Formula, System, Functional, Remark, "ε(+1/0) − E_VBM, In0.5Ga0.5As [eV]"
an As vacancy near the interface of Al2O3 on As-terminated In0.5Ga0.5As(001), "1.1 Å into the In0.5Ga0.5As from interface 1, the upper As-terminated (001) face of In0.5Ga0.5As against Al2O3, at a site bonded to 1 Al + 1 Ga + 1 In", TASK, one site in one model; one charge is only metastable; not converged with the cell's size; a charge may be bound only by the small cell; the same calculation in HSE06 missed its lab check, 0.91